Relaxed structures from a DFT study of interstitial O near the interface of Al2SiO5 on GaN(0001)

They can include metastable forms and reference structures, such as a clean host or a free molecule. Learned potentials proposed many of the starting structures, and made any amorphous part.

A periodic cell (Al30Ga75H4N75O77Si15), relaxed in r2SCAN:
276
Lattice="11.4785 0 0 -0.4415 11.47 0 0.5053 -0.5656 23.5528" pbc="T T T"
N 3.583 0.905 0.032
N 0.469 1.653 0.048
N 2.699 3.971 0.017
N 10.234 7.82 0.036
N 7.237 8.618 0.049
N 0.978 10.132 0.038
N 8.094 5.521 0.061
N 9.383 10.866 0.083
Ga 8.458 0.711 0.518
Ga 5.375 1.496 0.5
O 2.216 7.537 0.528
Ga 10.664 2.97 0.636
Ga 7.557 3.721 0.554
Ga 4.507 4.529 0.574
Ga 1.334 5.199 0.55
Ga 9.893 5.971 0.58
Ga 6.785 6.816 0.637
Ga 5.915 9.911 0.583
Ga 2.816 10.527 0.603
Ga 2.249 2.193 0.66
Ga 4.024 7.645 0.738
Ga 0.481 8.389 0.691
Ga 8.936 9.072 0.719
Ga -0.33 11.383 0.722
N 8.488 0.692 2.494
N 5.405 1.45 2.482
N 7.605 3.741 2.519
N 4.524 4.514 2.547
N 1.438 5.309 2.511
N 2.304 2.208 2.591
N 10.702 2.986 2.584
N 9.847 6.035 2.551
N 6.769 6.812 2.594
N 0.536 8.35 2.622
N 8.962 9.103 2.639
N 5.884 9.908 2.551
N 2.769 10.615 2.567
N -0.333 11.387 2.638
N 3.746 7.601 2.664
Ga 6.736 0.209 3.192
Ga 3.648 0.935 3.191
Ga 0.542 1.711 3.243
Ga 8.926 2.475 3.177
Ga 5.839 3.233 3.165
Ga 2.757 4.018 3.173
Ga 11.167 4.777 3.2
Ga 8.08 5.52 3.188
Ga 5.013 6.273 3.234
Ga 1.926 7.086 3.154
Ga 10.273 7.809 3.25
Ga 7.178 8.603 3.221
Ga 4.124 9.394 3.243
Ga 9.367 10.898 3.232
Ga 1.011 10.122 3.253
N 6.738 0.196 5.149
N 8.941 2.473 5.133
N 5.847 3.237 5.124
N 2.757 4.003 5.137
N 11.166 4.769 5.148
N 8.07 5.528 5.146
N 1.894 7.072 5.138
N 3.642 0.945 5.153
N 0.553 1.704 5.191
N 4.982 6.286 5.173
N 10.277 7.831 5.193
N 7.174 8.602 5.173
N 4.095 9.381 5.189
N 1.004 10.132 5.197
N 9.38 10.896 5.178
Ga 11.588 -0.08 5.835
Ga 8.503 0.701 5.802
Ga 5.403 1.464 5.784
Ga 2.323 2.225 5.806
Ga 10.706 2.989 5.784
Ga 7.612 3.742 5.77
Ga 4.523 4.509 5.782
Ga 1.453 5.292 5.78
Ga 9.839 6.038 5.784
Ga 6.74 6.807 5.79
Ga 3.659 7.576 5.788
Ga 0.579 8.341 5.814
Ga 8.943 9.107 5.809
Ga 5.856 9.881 5.815
Ga 2.766 10.638 5.838
N 5.393 1.47 7.731
N 10.711 2.987 7.736
N 7.613 3.74 7.724
N 4.513 4.516 7.731
N 1.451 5.287 7.733
N 9.846 6.043 7.725
N 6.724 6.807 7.736
N 3.658 7.572 7.739
N 11.578 -0.087 7.8
N 8.512 0.697 7.75
N 2.316 2.215 7.778
N 0.584 8.364 7.775
N 8.945 9.103 7.761
N 5.846 9.879 7.763
N 2.759 10.627 7.798
Ga 8.067 5.54 8.316
Ga 6.731 0.209 8.354
Ga 3.65 0.934 8.416
Ga 0.535 1.706 8.395
Ga 8.95 2.484 8.377
Ga 5.833 3.256 8.367
Ga 2.762 4.016 8.393
Ga 11.17 4.769 8.358
Ga 4.956 6.29 8.401
Ga 1.905 7.067 8.39
Ga 10.291 7.831 8.365
Ga 7.172 8.589 8.379
Ga 4.083 9.335 8.429
Ga 9.362 10.877 8.435
Ga 1 10.144 8.475
N 8.084 5.557 10.241
N 6.722 0.238 10.275
N 8.959 2.499 10.338
N 5.824 3.274 10.312
N 11.179 4.764 10.31
N 1.908 7.063 10.324
N 10.318 7.821 10.304
N 7.155 8.578 10.318
N 3.645 0.924 10.385
N 0.511 1.7 10.361
N 2.75 4.015 10.362
N 4.948 6.268 10.361
N 4.081 9.307 10.383
N 9.318 10.865 10.415
N 0.986 10.178 10.493
Ga 5.41 1.475 10.937
Ga 2.295 2.215 10.886
Ga 7.608 3.803 10.853
Ga 9.841 6.048 10.857
Ga 6.726 6.785 10.896
Ga 0.592 8.329 10.947
Ga 5.854 9.894 10.904
Ga 8.449 0.723 10.972
Ga 10.708 3.016 10.978
Ga 4.51 4.517 11.046
Ga 1.443 5.31 10.962
Ga 8.922 9.025 11.018
Ga 11.494 -0.056 11.058
Ga 3.65 7.533 11.117
Ga 2.824 10.598 11.116
H 9.038 8.659 12.497
O 6.013 10.366 12.613
O 2.236 2.105 12.747
O 7.577 3.842 12.7
O 9.795 5.686 12.704
O 6.841 6.412 12.682
O 8.353 1.101 12.841
O 5.453 1.825 12.794
O 0.961 8.186 12.759
O 11.088 0.386 12.913
O 11.104 3.17 12.884
O 4.167 4.173 12.915
O 1.19 5.465 12.862
O 3.575 7.088 12.896
O 3.31 10.435 12.883
Al 7.108 2.274 13.403
Al 0.619 1.792 13.514
Al 11.144 4.844 13.488
Al 8.194 5.437 13.51
Al 3.867 2.25 13.602
Al 2.155 6.673 13.79
Al 9.507 0.205 13.904
O 8.144 10.111 14.017
Si 6.455 10.095 14.101
Si 0.552 8.835 14.185
Al 6.352 7.053 14.285
Si 4.275 4.775 14.448
O 1.326 10.227 14.43
Si 2.87 10.805 14.373
O 10.494 8.89 14.486
O 3.46 0.902 14.639
O 8.129 7.043 14.622
O 5.948 8.663 14.625
O 8.755 4.48 14.883
O 5.556 5.611 14.852
Al 8.832 8.645 14.851
O 7.075 2.428 15.068
O 4.074 3.263 15.135
O 2.943 5.522 15.095
O 1.163 7.56 15.085
O 6.473 -0.267 15.165
O 0.788 1.746 15.187
O 11.191 5.263 15.261
O 9.724 0.781 15.487
O 3.544 10.284 15.838
Si 9.765 4.767 16.034
Al 0.088 6.769 16.422
O 8.618 9.252 16.42
Al 1.034 0.828 16.565
Si 6.639 2.443 16.562
Al 5.604 -0.366 16.651
Al 3.604 2.408 16.746
O 5.271 1.529 16.828
O 10.114 3.396 16.879
O 0.735 10.583 16.86
Al 9.464 1.38 17.042
O 1.757 3.523 16.98
Al 2.771 5.051 16.957
O 9.693 6.125 16.958
O 6.596 3.892 17.221
O 2.662 0.987 17.295
O 1.455 6.19 17.399
O 11.149 8.155 17.4
Al 2.641 10.656 17.381
O 7.721 1.573 17.492
Al 11.713 3.236 17.732
O 3.996 3.894 17.744
O 3.892 6.616 17.657
O 6.704 6.767 17.736
Si 8.124 9.702 17.833
O 6.509 10.122 17.757
O 11.298 1.388 17.887
Si 0.373 9.436 17.964
O 9.335 -0.275 18.244
Al 8.425 6.727 18.231
O 2.013 9.078 18.178
O 4.193 10.818 18.212
Al 2.415 7.352 18.387
Si 5.308 6.901 18.512
Al 5.548 4.09 18.592
O 8.424 8.441 18.819
O 11.309 4.031 19.238
O 8.805 5.27 19.246
Al 5.413 10.057 19.218
O 11.222 10.199 19.203
Al 10.723 0.151 19.254
O 9.142 2.489 19.33
O 4.943 8.301 19.26
Al 7.51 1.704 19.352
O 6.186 2.813 19.625
Si 9.704 4.026 19.644
O 5.347 5.595 19.556
O 7.05 0.07 19.951
O 2.071 6.972 19.987
O 10.651 0.873 20.917
O 2.319 4.658 21.087
O 5.331 10.015 21.087
O 1.718 -0.422 21.29
O 7.652 1.956 21.317
O 1.401 2.511 21.264
O 10.017 3.73 21.27
O 11.575 5.921 21.311
O 9.345 7.321 21.281
O 8.021 9.868 21.339
O 4.598 2.545 21.395
Al 0.396 4.17 21.413
Si 2.45 6.269 21.352
O 6.328 7.503 21.353
O 0.235 8.583 21.436
O 2.933 9.016 21.402
Si 6.219 2.908 21.494
O 6.66 4.456 21.488
Al 5.672 5.873 21.514
Si 6.731 10.809 21.471
Al 9.405 2.077 21.588
O 4.033 6.646 21.59
Al 4.606 8.432 21.59
Al 0.819 0.948 21.749
Al 3.032 3.173 21.715
Al 7.907 8.154 21.698
Si 10.843 7.256 21.814
Si 1.503 9.544 21.815
H 4.048 0.335 22.564
H 8.557 4.967 22.594
H 9.89 10.224 22.616
N 1.877 6.321 23.048
N 7.187 -0.315 23.248
N 6.301 2.687 23.409
N 11.629 4.088 23.428
N 9.439 1.901 23.458
N 5.566 5.714 23.546
N 4.722 8.804 23.521

A periodic cell (Al30Ga75H4N75O77Si15), relaxed in r2SCAN:
276
Lattice="11.4785 0 0 -0.4415 11.47 0 0.5053 -0.5656 23.5528" pbc="T T T"
N 3.584 0.912 0.039
N 10.304 7.83 0.045
N 0.993 10.11 0.04
N 0.468 1.668 0.065
N 2.698 3.957 0.087
N 8.09 5.552 0.082
N 7.225 8.627 0.064
N 9.386 10.865 0.08
N 1.87 7.068 0.285
Ga 8.456 0.713 0.507
Ga 5.377 1.502 0.505
Ga 7.572 3.734 0.547
Ga 10.68 3.009 0.637
Ga 4.511 4.527 0.583
Ga 9.89 6.011 0.615
Ga 6.722 6.831 0.63
Ga 3.734 7.554 0.641
Ga 5.842 9.857 0.577
Ga 2.801 10.546 0.61
Ga 2.246 2.183 0.692
Ga 1.406 5.218 0.718
Ga 8.946 9.064 0.708
Ga -0.324 11.38 0.711
Ga 0.515 8.39 0.797
N 8.471 0.684 2.488
N 5.394 1.449 2.486
N 7.599 3.741 2.517
N 5.84 9.887 2.542
N 2.295 2.192 2.62
N 10.688 2.986 2.59
N 4.511 4.503 2.559
N 9.833 6.041 2.581
N 6.73 6.81 2.59
N 3.642 7.564 2.606
N 8.947 9.097 2.636
N 2.752 10.614 2.573
N -0.344 11.383 2.636
N 1.427 5.273 2.651
N 0.534 8.357 2.707
Ga 6.715 0.192 3.179
Ga 3.645 0.924 3.205
Ga 8.911 2.466 3.174
Ga 5.835 3.231 3.167
Ga 2.762 3.986 3.227
Ga 11.133 4.763 3.246
Ga 8.052 5.524 3.187
Ga 4.965 6.28 3.207
Ga 7.156 8.598 3.207
Ga 4.082 9.352 3.215
Ga 9.353 10.894 3.226
Ga 0.526 1.706 3.251
Ga 1.882 7.064 3.26
Ga 10.249 7.814 3.28
Ga 1 10.14 3.286
N 6.722 0.184 5.139
N 8.927 2.463 5.133
N 5.837 3.231 5.127
N 8.051 5.524 5.147
N 3.634 0.932 5.164
N 0.539 1.698 5.199
N 2.752 3.984 5.179
N 11.14 4.758 5.185
N 4.956 6.286 5.157
N 1.872 7.063 5.204
N 10.258 7.827 5.216
N 7.158 8.596 5.163
N 4.073 9.357 5.17
N 0.991 10.133 5.223
N 9.367 10.89 5.175
Ga 11.569 -0.083 5.847
Ga 8.486 0.691 5.797
Ga 5.395 1.457 5.783
Ga 2.312 2.205 5.823
Ga 10.687 2.975 5.799
Ga 7.601 3.736 5.77
Ga 4.518 4.506 5.79
Ga 1.435 5.269 5.807
Ga 9.814 6.033 5.8
Ga 6.717 6.801 5.779
Ga 3.649 7.567 5.81
Ga 0.556 8.344 5.841
Ga 8.92 9.105 5.812
Ga 5.835 9.869 5.801
Ga 2.76 10.625 5.843
N 8.499 0.688 7.747
N 5.385 1.462 7.73
N 10.698 2.975 7.747
N 7.604 3.733 7.724
N 4.508 4.51 7.738
N 9.832 6.037 7.738
N 6.71 6.799 7.728
N 11.565 -0.094 7.809
N 2.306 2.202 7.79
N 1.438 5.273 7.753
N 3.65 7.564 7.753
N 0.57 8.359 7.794
N 8.93 9.097 7.763
N 5.83 9.869 7.753
N 2.752 10.617 7.802
Ga 6.719 0.197 8.349
Ga 8.052 5.533 8.319
Ga 3.645 0.925 8.418
Ga 0.524 1.697 8.405
Ga 8.937 2.473 8.38
Ga 5.827 3.246 8.367
Ga 2.755 4.004 8.396
Ga 11.154 4.758 8.366
Ga 4.95 6.282 8.406
Ga 1.894 7.057 8.393
Ga 10.274 7.825 8.372
Ga 7.157 8.58 8.372
Ga 4.074 9.328 8.434
Ga 9.348 10.869 8.438
Ga 0.991 10.14 8.48
N 8.074 5.548 10.243
N 6.714 0.226 10.271
N 8.949 2.488 10.339
N 5.819 3.263 10.312
N 11.169 4.754 10.315
N 1.902 7.053 10.323
N 10.308 7.813 10.308
N 7.146 8.568 10.309
N 3.642 0.918 10.383
N 0.505 1.692 10.367
N 2.745 4.005 10.363
N 4.944 6.26 10.362
N 4.073 9.3 10.385
N 9.31 10.854 10.416
N 0.982 10.173 10.493
Ga 5.407 1.464 10.939
Ga 2.291 2.206 10.886
Ga 7.601 3.794 10.855
Ga 9.832 6.04 10.858
Ga 6.72 6.779 10.899
Ga 0.586 8.322 10.938
Ga 5.847 9.882 10.898
Ga 8.441 0.711 10.969
Ga 10.699 3.005 10.979
Ga 4.506 4.507 11.039
Ga 1.437 5.3 10.955
Ga 8.91 9.015 11.018
Ga 11.488 -0.065 11.056
Ga 3.645 7.524 11.112
Ga 2.819 10.595 11.114
H 9.014 8.637 12.493
O 6.028 10.342 12.605
O 2.241 2.096 12.748
O 7.575 3.834 12.702
O 9.791 5.674 12.703
O 6.842 6.413 12.685
O 0.977 8.185 12.741
O 8.354 1.089 12.835
O 5.46 1.812 12.797
O 11.092 0.376 12.907
O 11.102 3.159 12.881
O 4.179 4.161 12.904
O 1.19 5.457 12.854
O 3.582 7.083 12.891
O 3.334 10.479 12.875
Al 7.115 2.263 13.405
Al 0.62 1.782 13.508
Al 11.145 4.834 13.478
Al 8.191 5.433 13.509
Al 3.873 2.246 13.597
Al 2.16 6.66 13.777
Al 9.512 0.192 13.891
O 8.152 10.1 14.011
Si 6.466 10.086 14.095
Si 0.567 8.834 14.165
Al 6.366 7.057 14.293
Si 4.298 4.771 14.431
O 1.351 10.218 14.411
Si 2.887 10.816 14.37
O 10.508 8.896 14.457
O 8.142 7.049 14.618
O 5.952 8.663 14.639
O 3.462 0.915 14.66
O 5.573 5.608 14.846
Al 8.853 8.645 14.847
O 8.731 4.491 14.896
O 6.491 -0.262 15.147
O 7.112 2.414 15.071
O 4.106 3.26 15.128
O 2.954 5.501 15.065
O 1.167 7.553 15.06
O 0.788 1.738 15.178
O 11.184 5.248 15.246
O 9.729 0.765 15.471
O 3.571 10.288 15.823
Si 9.761 4.758 16.031
Al 0.09 6.758 16.396
O 8.661 9.255 16.417
Al 5.641 -0.377 16.642
Al 1.062 0.848 16.567
Si 6.677 2.445 16.565
Al 3.654 2.382 16.724
O 5.314 1.52 16.827
O 0.754 10.6 16.83
O 10.103 3.372 16.856
Al 2.771 5.005 16.907
Al 9.493 1.372 17.02
O 1.744 3.508 16.955
O 9.723 6.115 16.963
O 6.603 3.894 17.216
O 2.69 0.992 17.3
O 1.498 6.189 17.308
O 11.184 8.155 17.376
Al 2.672 10.669 17.363
O 7.767 1.601 17.51
O 3.965 6.628 17.584
Al 11.702 3.239 17.714
O 3.997 3.878 17.731
O 6.763 6.786 17.71
O 6.544 10.132 17.739
Si 8.159 9.708 17.827
O 11.308 1.392 17.879
Si 0.403 9.444 17.928
O 2.05 9.089 18.114
O 9.366 -0.271 18.24
Al 8.469 6.74 18.246
Al 2.476 7.372 18.228
O 4.224 10.818 18.196
Si 5.361 6.912 18.471
Al 5.551 4.083 18.582
O 8.462 8.458 18.822
O 11.31 4.049 19.194
O 4.992 8.309 19.228
Al 5.448 10.07 19.206
O 11.277 10.211 19.177
Al 10.757 0.146 19.252
O 8.832 5.302 19.282
Al 7.524 1.721 19.363
O 9.142 2.526 19.425
O 5.392 5.602 19.516
O 6.191 2.82 19.634
Si 9.747 4.069 19.688
O 2.078 6.922 19.799
O 7.058 0.078 19.933
O 10.68 0.879 20.906
O 5.349 10.031 21.082
O 2.321 4.733 21.247
O 11.446 5.914 21.212
Si 2.547 6.331 21.154
O 1.726 -0.403 21.335
O 7.639 1.93 21.343
O 1.405 2.568 21.317
O 10.073 3.737 21.31
O 9.348 7.391 21.334
O 2.946 9.072 21.274
O 8.035 9.915 21.348
O 4.598 2.637 21.413
O 6.35 7.531 21.351
O 0.224 8.622 21.389
Al 9.415 2.088 21.546
Si 6.233 2.93 21.506
Al 0.409 4.242 21.529
O 6.716 4.469 21.488
Al 5.726 5.887 21.494
O 4.094 6.66 21.47
Al 4.604 8.459 21.549
Si 6.736 10.842 21.473
Al 7.91 8.203 21.718
Al 0.833 0.98 21.76
Al 3.03 3.212 21.793
Si 10.866 7.278 21.802
Si 1.518 9.536 21.795
O 1.862 6.928 22.524
H 4.032 0.336 22.571
H 8.571 5.003 22.613
H 9.9 10.224 22.613
N 7.164 -0.332 23.264
N 9.458 1.917 23.441
N 6.31 2.697 23.416
N 11.704 4.184 23.499
N 5.504 5.725 23.528
N 4.623 8.739 23.505

A periodic cell (Al30Ga75H4N75O77Si15), relaxed in r2SCAN:
276
Lattice="11.4785 0 0 -0.4415 11.47 0 0.5053 -0.5656 23.5528" pbc="T T T"
N 7.339 8.554 0.007
N 3.484 1.115 0.095
N 0.441 1.682 0.072
N 2.686 4.037 0.085
N 8.091 5.534 0.073
N 10.33 7.84 0.057
N 0.931 10.163 0.068
O 4.041 10.297 0.108
N 9.358 10.874 0.076
Ga 8.453 0.741 0.49
Ga 5.36 1.442 0.485
Ga 7.566 3.723 0.543
Ga 3.664 7.442 0.511
Ga 5.987 9.816 0.542
Ga 10.666 3.026 0.649
Ga 4.523 4.478 0.576
Ga 1.409 5.343 0.631
Ga 9.88 6.01 0.605
Ga 6.716 6.815 0.603
Ga 2.167 2.329 0.732
Ga 0.614 8.339 0.67
Ga 8.988 9.065 0.718
Ga -0.401 11.412 0.733
Ga 2.512 10.874 0.805
N 8.453 0.698 2.479
N 5.373 1.443 2.484
N 7.585 3.744 2.514
N 3.607 7.583 2.503
N 5.849 9.873 2.502
N 10.673 2.997 2.599
N 4.501 4.505 2.554
N 1.415 5.324 2.587
N 9.817 6.049 2.567
N 6.719 6.814 2.568
N 0.554 8.352 2.604
N 8.947 9.107 2.638
N 2.259 2.238 2.651
N 2.68 10.674 2.684
N -0.375 11.4 2.652
Ga 4.064 9.37 3.139
Ga 6.696 0.188 3.16
Ga 8.895 2.476 3.177
Ga 5.823 3.231 3.16
Ga 2.739 4.036 3.215
Ga 11.133 4.783 3.22
Ga 8.037 5.529 3.175
Ga 4.943 6.302 3.158
Ga 1.881 7.086 3.239
Ga 10.266 7.819 3.238
Ga 7.153 8.592 3.2
Ga 9.322 10.907 3.234
Ga 3.625 0.987 3.252
Ga 0.502 1.721 3.275
Ga 0.938 10.126 3.306
N 6.706 0.189 5.128
N 8.912 2.471 5.136
N 5.824 3.24 5.124
N 8.039 5.532 5.137
N 4.937 6.304 5.122
N 4.059 9.367 5.121
N 3.618 0.959 5.194
N 0.522 1.706 5.218
N 2.733 4.009 5.17
N 11.135 4.77 5.167
N 1.862 7.079 5.185
N 10.259 7.835 5.186
N 7.149 8.601 5.154
N 0.958 10.131 5.234
N 9.349 10.898 5.18
Ga 8.466 0.698 5.797
Ga 5.388 1.468 5.789
Ga 2.293 2.232 5.833
Ga 10.672 2.991 5.798
Ga 7.587 3.746 5.767
Ga 4.504 4.524 5.774
Ga 1.422 5.289 5.805
Ga 9.806 6.044 5.782
Ga 6.7 6.807 5.763
Ga 3.639 7.585 5.791
Ga 0.542 8.344 5.849
Ga 8.914 9.105 5.8
Ga 5.816 9.873 5.781
Ga 2.744 10.63 5.821
Ga 11.548 -0.075 5.858
N 8.487 0.693 7.748
N 5.376 1.47 7.735
N 10.685 2.986 7.748
N 7.593 3.74 7.722
N 4.496 4.52 7.728
N 9.822 6.045 7.726
N 6.696 6.802 7.715
N 3.638 7.572 7.74
N 5.816 9.874 7.739
N 11.553 -0.087 7.818
N 2.293 2.214 7.798
N 1.426 5.284 7.752
N 0.559 8.361 7.798
N 8.922 9.098 7.754
N 2.74 10.621 7.788
Ga 6.707 0.2 8.347
Ga 8.043 5.54 8.311
Ga 3.633 0.929 8.413
Ga 0.511 1.706 8.409
Ga 8.925 2.479 8.38
Ga 5.815 3.257 8.366
Ga 2.746 4.015 8.4
Ga 11.143 4.767 8.367
Ga 4.938 6.29 8.401
Ga 1.886 7.064 8.398
Ga 10.264 7.828 8.375
Ga 7.144 8.584 8.359
Ga 4.062 9.334 8.429
Ga 9.335 10.87 8.437
Ga 0.983 10.144 8.48
N 8.069 5.551 10.239
N 6.705 0.227 10.269
N 8.941 2.491 10.341
N 5.808 3.269 10.312
N 11.162 4.757 10.318
N 1.895 7.056 10.33
N 10.302 7.815 10.312
N 7.136 8.569 10.299
N 3.633 0.919 10.383
N 0.496 1.695 10.371
N 2.736 4.009 10.368
N 4.933 6.264 10.36
N 4.063 9.302 10.382
N 9.301 10.854 10.417
N 0.975 10.172 10.496
Ga 5.399 1.469 10.936
Ga 2.283 2.208 10.891
Ga 7.592 3.797 10.855
Ga 9.825 6.041 10.862
Ga 6.712 6.781 10.893
Ga 5.838 9.884 10.895
Ga 8.432 0.712 10.966
Ga 10.691 3.007 10.987
Ga 4.497 4.513 11.047
Ga 1.429 5.303 10.966
Ga 0.579 8.323 10.952
Ga 8.899 9.014 11.015
Ga 11.481 -0.065 11.055
Ga 3.637 7.526 11.121
Ga 2.811 10.596 11.118
H 8.991 8.624 12.489
O 6.017 10.339 12.604
O 7.57 3.829 12.704
O 9.792 5.671 12.707
O 6.838 6.405 12.679
O 8.35 1.08 12.834
O 5.457 1.811 12.798
O 2.237 2.084 12.754
O 0.976 8.181 12.759
O 11.089 0.368 12.907
O 11.102 3.153 12.893
O 4.165 4.162 12.913
O 1.187 5.453 12.868
O 3.575 7.076 12.9
O 3.314 10.46 12.883
Al 7.114 2.256 13.408
Al 0.617 1.772 13.52
Al 11.141 4.83 13.493
Al 8.189 5.426 13.51
Al 3.871 2.236 13.601
Al 2.159 6.651 13.798
Al 9.508 0.176 13.885
O 8.145 10.086 14.009
Si 6.459 10.072 14.092
Si 0.563 8.821 14.187
Al 6.355 7.042 14.285
Si 4.289 4.76 14.447
O 1.344 10.207 14.442
Si 2.881 10.801 14.382
O 10.502 8.888 14.462
O 8.131 7.032 14.617
O 5.942 8.648 14.628
O 3.469 0.9 14.665
O 5.571 5.594 14.85
Al 8.846 8.627 14.842
O 8.753 4.476 14.883
O 7.132 2.386 15.079
O 4.108 3.244 15.129
O 2.957 5.501 15.098
O 1.16 7.538 15.088
O 6.488 -0.283 15.153
O 0.796 1.706 15.191
O 11.198 5.238 15.268
O 9.737 0.742 15.465
O 3.566 10.269 15.836
Si 9.767 4.746 16.033
Al 0.103 6.745 16.442
O 8.656 9.228 16.415
Al 5.63 -0.397 16.642
Al 1.076 0.812 16.579
Si 6.693 2.414 16.573
Al 3.65 2.365 16.722
O 5.324 1.496 16.831
O 10.108 3.354 16.853
O 0.77 10.565 16.877
Al 9.51 1.356 17.01
O 1.766 3.5 16.952
Al 2.784 5.017 16.96
O 9.708 6.104 16.961
O 6.618 3.865 17.22
O 2.704 0.962 17.306
O 1.477 6.167 17.411
O 11.174 8.139 17.419
Al 2.673 10.624 17.39
O 7.792 1.58 17.523
Al 0.24 3.233 17.699
O 4.009 3.846 17.734
O 3.911 6.588 17.68
O 6.727 6.792 17.726
O 6.551 10.097 17.745
Si 8.171 9.685 17.829
O 11.32 1.381 17.883
Si 0.409 9.415 17.982
O 9.388 -0.297 18.235
Al 8.443 6.722 18.237
O 2.047 9.047 18.188
O 4.234 10.776 18.208
Al 2.431 7.312 18.426
Si 5.338 6.85 18.518
Al 5.559 4.014 18.587
O 8.471 8.433 18.822
O 11.324 4.096 19.154
Al 5.476 10.046 19.207
O 11.28 10.197 19.225
Al 10.767 0.14 19.258
O 8.829 5.287 19.266
O 4.958 8.256 19.304
Al 7.56 1.689 19.384
O 9.181 2.52 19.444
O 5.409 5.519 19.514
O 6.195 2.745 19.628
Si 9.769 4.072 19.659
O 7.121 0.036 19.948
O 2.093 6.971 20.033
O 10.712 0.881 20.912
O 5.401 9.956 21.048
O 6.473 7.361 21.215
O 1.833 -0.377 21.331
O 7.686 1.926 21.332
O 1.436 2.551 21.318
O 10.139 3.799 21.286
O 2.323 4.714 21.28
O 9.465 7.286 21.255
O 8.075 9.81 21.332
O 4.62 2.633 21.422
O 4.097 6.567 21.433
Al 4.695 8.311 21.354
Al 9.453 2.125 21.537
Si 6.263 2.885 21.514
O 6.771 4.409 21.471
Al 5.728 5.788 21.476
O 0.331 6.021 21.465
Si 2.448 6.343 21.468
O 0.292 8.649 21.459
O 2.986 8.952 21.463
Si 6.788 10.756 21.465
Al 0.478 4.226 21.566
Al 7.988 8.082 21.653
Al 0.865 0.97 21.764
Al 3.06 3.215 21.795
Si 1.586 9.577 21.842
Si 10.93 7.316 21.851
H 3.912 0.418 22.639
H 8.558 4.976 22.605
H 9.871 10.23 22.61
N 7.224 -0.343 23.226
N 4.978 8.386 23.27
N 9.469 1.94 23.431
N 6.323 2.645 23.415
N 2.34 6.541 23.351
N 11.699 4.18 23.513
N 5.519 5.644 23.502
